r2SCAN run on orthorhombic RhZn₅ [Cmmm] finished: unscreened intraband plasma energy = 6.79 eV, smallest principal value of unscreened ħω_p = 5.87 eV, lowest plasmon frequency = 14.13 eV, Q_LSP (−ε′/ε″) at 633 nm = 0.24, solar absorptivity of the opaque material = 33 %, visible transmittance T_vis at a film thickness of 10 nm = 28 %
r2SCAN run on orthorhombic MoNiB [Pnma] finished: unscreened intraband plasma energy = 3.12 eV, lowest plasmon frequency = 23.80 eV, solar absorptivity of the opaque material = 41 %, visible transmittance T_vis at a film thickness of 10 nm = 15 %, width of the hyperbolic frequency range = 0.00 eV, absorptive part ε_2 of the interband dielectric function averaged from 800 to 2500 nm = 38
r2SCAN run on cubic Ni₆Ga₂B [Fm3̄m] finished: unscreened intraband plasma energy = 3.59 eV, lowest plasmon frequency = 10.06 eV, Q_LSP (−ε′/ε″) at 633 nm = 0.60, solar absorptivity of the opaque material = 38 %, visible transmittance T_vis at a film thickness of 10 nm = 33 %, absorptive part ε_2 of the interband dielectric function averaged from 800 to 2500 nm = 49
r2SCAN run on Ca2Zn3Ga5 [Ibam] finished: unscreened intraband plasma energy = 5.06 eV, smallest principal value of unscreened ħω_p = 4.54 eV, lowest plasmon frequency = 13.16 eV, Q_LSP (−ε′/ε″) at 633 nm = 0.05, solar absorptivity of the opaque material = 39 %, visible transmittance T_vis at a film thickness of 10 nm = 18 %
r2SCAN run on orthorhombic Zn₅Ga [Cmmm] finished: unscreened intraband plasma energy = 11.34 eV, smallest principal value of unscreened ħω_p = 11.11 eV, lowest plasmon frequency = 12.68 eV, Q_LSP (−ε′/ε″) at 633 nm = 4.3, solar absorptivity of the opaque material = 9 %, visible transmittance T_vis at a film thickness of 10 nm = 20 %
r2SCAN run on monoclinic Pd₂PtTe₄ [C2/m] finished: unscreened intraband plasma energy = 4.18 eV, smallest principal value of unscreened ħω_p = 3.66 eV, lowest plasmon frequency = 17.84 eV, Q_LSP (−ε′/ε″) at 633 nm = 0.79, solar absorptivity of the opaque material = 31 %, visible transmittance T_vis at a film thickness of 10 nm = 30 %
r2SCAN run on cubic HfNi₄Al [F4̄3m] finished: unscreened intraband plasma energy = 3.25 eV, lowest plasmon frequency = 16.59 eV, Q_LSP (−ε′/ε″) at 633 nm = 0.07, solar absorptivity of the opaque material = 39 %, visible transmittance T_vis at a film thickness of 10 nm = 23 %, absorptive part ε_2 of the interband dielectric function averaged from 800 to 2500 nm = 46
r2SCAN run on W2Ga5 [P4/mbm] finished: unscreened intraband plasma energy = 3.34 eV, smallest principal value of unscreened ħω_p = 3.09 eV, lowest plasmon frequency = 18.38 eV, solar absorptivity of the opaque material = 43 %, visible transmittance T_vis at a film thickness of 10 nm = 23 %, width of the hyperbolic frequency range = 0.00 eV
r2SCAN run on cubic BaPdSi [P2₁3] finished: unscreened intraband plasma energy = 2.24 eV, lowest plasmon frequency = 11.02 eV, solar absorptivity of the opaque material = 50 %, visible transmittance T_vis at a film thickness of 10 nm = 24 %, absorptive part ε_2 of the interband dielectric function averaged from 800 to 2500 nm = 24
r2SCAN run on tetragonal Sr₂MgAu₄Ga₃ [P4̄m2] finished: unscreened intraband plasma energy = 4.80 eV, smallest principal value of unscreened ħω_p = 3.99 eV, lowest plasmon frequency = 9.66 eV, Q_LSP (−ε′/ε″) at 633 nm = 0.91, solar absorptivity of the opaque material = 31 %, visible transmittance T_vis at a film thickness of 10 nm = 32 %
r2SCAN run on trigonal Zr₈Ge₂C₃N₃ [P3̄m1] finished: unscreened intraband plasma energy = 3.63 eV, smallest principal value of unscreened ħω_p = 2.72 eV, lowest plasmon frequency = 15.83 eV, Q_LSP (−ε′/ε″) at 633 nm = 0.21, solar absorptivity of the opaque material = 40 %, visible transmittance T_vis at a film thickness of 10 nm = 24 %
r2SCAN run on MnNi5Si [P4/mmm] finished: unscreened intraband plasma energy = 4.71 eV, smallest principal value of unscreened ħω_p = 4.59 eV, lowest plasmon frequency = 12.65 eV, Q_LSP (−ε′/ε″) at 633 nm = 0.01, solar absorptivity of the opaque material = 39 %, visible transmittance T_vis at a film thickness of 10 nm = 18 %
r2SCAN run on tetragonal DyCr₂Ge₂ [I4/mmm] finished: unscreened intraband plasma energy = 3.18 eV, smallest principal value of unscreened ħω_p = 2.77 eV, lowest plasmon frequency = 16.54 eV, solar absorptivity of the opaque material = 52 %, visible transmittance T_vis at a film thickness of 10 nm = 23 %, width of the hyperbolic frequency range = 0.00 eV
r2SCAN run on Pu2C3-type Yb₂C₃ finished: unscreened intraband plasma energy = 1.48 eV, lowest plasmon frequency = 3.14 eV, width of the transparent region above the plasmon frequency = 0.16 eV, Q_LSP (−ε′/ε″) at 633 nm = 0.30, solar absorptivity of the opaque material = 48 %, visible transmittance T_vis at a film thickness of 10 nm = 42 %
r²SCAN+rVV10 run on RhIrBi6 [P-1] finished: unscreened intraband plasma energy = 3.11 eV, smallest principal value of unscreened ħω_p = 2.68 eV, lowest plasmon frequency = 15.38 eV, Q_LSP (−ε′/ε″) at 633 nm = 0.05, solar absorptivity of the opaque material = 38 %, visible transmittance T_vis at a film thickness of 10 nm = 15 %
r2SCAN run on V6GaAl [Pm-3] finished: unscreened intraband plasma energy = 2.52 eV, lowest plasmon frequency = 18.75 eV, solar absorptivity of the opaque material = 41 %, visible transmittance T_vis at a film thickness of 10 nm = 16 %, absorptive part ε_2 of the interband dielectric function averaged from 800 to 2500 nm = 44